Calculations on the first transition state for cleavage of the Sc–O bond in the Sc2O3 cluster model Sc(OH)F(H2O)-OSc(OH)2(H2O) by HF2⁻ in aqueous solution (3 further explicit waters, etchant at 1 mol/L, a path on which the metal first binds the new group; at this point: Sc-F forms) with B3LYP-D4/C-PCM yield an angle between the forming bond and the bond to the leaving group of 99 degrees.

Calculations on the first transition state in the aqueous cleavage of the Ge-O bond of Ge(OH)3-OH by F⁻ (3 further explicit waters, etchant at 1 mol/L, associative path; at this point: Ge-F forms) with B3LYP-D4/C-PCM yield an angle between the forming bond and the bond to the leaving group of 82 degrees.